Calculations on a neutral ruthenium vacancy in tetragonal V-Ru compound V2Ru [I4/mmm, No. 139] (periodic cell with 27 atoms) with PBEsol yield a DOS within ~0.4 eV of E_F of 0.870 states/eV per atom.

With PBEsol, we obtain for a neutral antimony-on-manganese antisite in pyrochlore Mn2Sb2O7 (periodic cell with 44 atoms) (remark: not the ground state) a DOS within ~0.4 eV of E_F of 0.055 states/eV per atom, a spin polarisation of the electronic states near the Fermi level of -4.67 %, a total spin moment m_s of the cell of 34.9 Bohr magnetons and a maximum atom-resolved spin moment of 4.399 Bohr magnetons.

Calculations on a neutral Au-on-Y antisite in YAuBi2 [P4/mmm] (32-atom cell) with r²SCAN+SOC yield a DOS within ~0.4 eV of E_F of 0.451 states/eV per atom.

Calculations on Hf substituting for Ta in TiTaMoRu [F-43m] (1 in 8) with HSE12s yield a DOS within ~0.4 eV of E_F of 0.650 states/eV per atom.

Calculations on a neutral zinc vacancy (site 3 of 3) in tetragonal La-Zn-Ga-Sn compound La2Zn4Ga3Sn [P-4m2, No. 115] (periodic cell with 30 atoms) with r²SCAN yield a DOS within ~0.4 eV of E_F of 0.303 states/eV per atom.

With PBEsol, we obtain for a copper-on-iron substitution in hexagonal Nb-Fe-Co compound Nb2Fe3Co [P6_3/mmc, No. 194] (1/18 substitution) a DOS within ~0.4 eV of E_F of 1.307 states/eV per atom, a spin polarisation of the electronic states near the Fermi level of 4.36 %, a total spin moment m_s of the cell of 13.99 Bohr magnetons and a maximum atom-resolved spin moment of 1.159 Bohr magnetons.

Calculations on a neutral sulfur vacancy (next to 1 Ta) in a sheet of TaSnPtS6 (tantalum tin platinum sulfide) (periodic cell with 27 atoms) with r²SCAN yield a DOS within ~0.4 eV of E_F of 0.312 states/eV per atom.

With HSE06, we obtain for a neutral aluminum-on-gallium antisite (next to 1 Al, 8 Ga and 3 Y) in orthorhombic Y-Ga-Al compound YGa4Al [Pmma, No. 51] (periodic cell with 48 atoms) a DOS within ~0.4 eV of E_F of 0.308 states/eV per atom.

With r²SCAN+rVV10, we obtain for a nickel-on-aluminum substitution in monoclinic Au-Ag-Al compound Au5Ag5Al2 [C2/m, No. 12] (1/6 substitution) a DOS within ~0.4 eV of E_F of 0.290 states/eV per atom.

Calculations on tetragonal Rh-Ni-Al compound RhNi3Al4 [P4/mmm, No. 123] with r²SCAN yield a DOS within ~0.4 eV of E_F of 0.403 states/eV per atom.

With HISS, we obtain for Bi2Te3-type In2Te3 a DOS within ~0.4 eV of E_F of 0.191 states/eV per atom.

Calculations on a gallium-on-boron substitution (3-fold site) in monoclinic Ti3B4 (titanium boride) [C2/m, No. 12] (1/20 substitution) with r²SCAN yield a DOS within ~0.4 eV of E_F of 0.360 states/eV per atom.